Cd₄Hg₂Se₅Te [P3m1], V_{Hg}[0] (site 1 of 2), 48-atom cell, from the pure elements
functional: PBEsol
remark: doubtful
formation enthalpy: 1.99 eV

SrPb₃TiVO₈ [Amm2]
functional: r²SCAN
average distance from Ti to its 6 nearest neighbors: 1.968 Å

Ir3InB [Pm-3m], neutral In vacancy, 40-atom cell, from the pure elements
functional: r²SCAN
formation enthalpy: 2.74 eV

RbScIn₂Cl₆ [R3], V_{In}[0] (site 2 of 2), 30-atom cell, from the pure elements
functional: HSE06
remark: doubtful: it includes the strain energy of another functional's geometry
formation enthalpy: 0.57 eV

FeBi₂F₈ [C2/m]
functional: PBEsol
calculated maximum bandgap in the neighbourhood of the Fermi energy: 1.697 eV
calculated energy of the lowest unoccupied state relative to the highest occupied state: 0.092 eV

Rh₃Sn₄ [R3̄m]
functional: PBEsol
calculated bandgap energy: 0.00 eV

hexagonal Sb2Te [P-3m1], Mn substituting for Sb (site 3 of 3), 1 in 24
functional: PBEsol
remark: doubtful: it includes the strain energy of another functional's geometry
substitution energy: 1.37 eV

2H-gold
functional: r²SCAN
remark: doubtful
DOS within ~0.4 eV of EF: 0.301 states/eV per atom

Ta₃VB₄ [Cm]
functional: TASK
calculated bandgap energy: 0.00 eV

CoS2O6F2 [P-3], neutral S interstitial, 33-atom cell
functional: PBEsol+DMFT
largest persistent d-electron local moment in the paramagnet: 2.874 μ_B
max. d-shell μ_inst: 2.897 μ_B

Fe (elemental iron), film, in (0001) orientation,, about 8 Å thick
functional: HSE06
magnetic moment per atom: 2.86 μ_B/atom

HfTa₅C₆ [P3̄m1], Sc_{Hf}, 1 in 4
functional: r²SCAN
DOS within ~0.4 eV of EF: 0.285 states/eV per atom

Mg₄Sc₃Ag [P4/mmm], Cd_{Sc} (14-fold site), 1 in 12
functional: r²SCAN
DOS within ~0.4 eV of EF: 0.729 states/eV per atom

Cd₂Zn₃STe₄ [R3m]
functional: Stillinger-Weber (force field)
Hill-averaged shear modulus GH: 21.23 GPa
VRH Young's modulus: 56.09 GPa
single-crystal elastic constant C11: 78.63 GPa
single-crystal elastic constant C12: 38.05 GPa
single-crystal elastic constant C13: 36.50 GPa
single-crystal elastic constant C33: 91.98 GPa

Mg₅Ni [P6̄2m]
functional: PBEsol
DOS within ~0.4 eV of EF: 0.437 states/eV per atom

CaMnIn₄Se₈ [R3m], Si_{In} (6-fold site), 1 in 8
functional: HSE06
DOS within ~0.4 eV of EF: 0.084 states/eV per atom
spin polarisation of the electronic states near the Fermi level: -11.13 %
net magnetic moment of the simulation cell (spin only): 9.922 μ_B
highest spin moment of any atom: 4.507 μ_B

HgGa₄Sb₄Te [R3m], (112̄0) surface, 6.5 Å film
functional: SevenNet-l3i5 (machine-learned potential)
surface energy γ: 0.29 J m-2

PtPd₄Ni₄ [I4/mmm], Fe_{Ni}, 1 in 12
functional: PBEsol
substitution energy: -0.56 eV

AgSb₂F₁₂ (silver(II) hexafluoroantimonate) [P1̄], nanosheet, 2 layers
functional: rVV10
DOS within ~0.2 eV of EF: 0.358 states/eV per atom

YFe₄Si₂ [P4₂/mnm], (100) surface, 7.0 Å film
functional: PBEsol
surface energy γ: 2.44 J m-2

NaCl-type gallium(III) nitride, (110) surface, 13.4 Å film
functional: HSE06
IP: 5.25 eV
observed: GaN (P63mc): ionisation energy = 7.5 eV (p-type; sum of electron affinity and band gap)

In4P3Sb [R3m], neutral P vacancy (site 3 of 3), 32-atom cell
functional: PBEsol
remark: doubtful: the moment doesn't fit the electron count, so bands are partly filled on this k-mesh
net magnetic moment of the simulation cell (spin only): 0.601 μ_B
highest spin moment of any atom: 0.087 μ_B

Hf₂VIn [P4/mmm], Sn_{V}, 1 in 8
functional: r²SCAN
DOS within ~0.4 eV of EF: 0.594 states/eV per atom
spin polarisation of the electronic states near the Fermi level: -48.91 %
net magnetic moment of the simulation cell (spin only): 9.675 μ_B
highest spin moment of any atom: 2.021 μ_B

YCuHf₂N₄ [Cmcm]
functional: HSE06
calculated bandgap energy: 1.15 eV